a free-standing (001) film of 6 cation layers cut from polar orthorhombic (Pca21) Hf0.5Zr0.5O2, polar axis c, Hf and Zr in alternate planes, with 1 H2O taken up on each face per 26 Å² cell, faces named by its polarization as cut / r2SCAN+rVV10 (remark: not checked against measurements; the film left that phase as it relaxed, and what it became depends on the search; sensitive to the arrangement of H; the k-mesh can miss a band edge) / electron affinity (polarization's positive face): 2.22 eV / electron affinity (polarization's negative face): 2.63 eV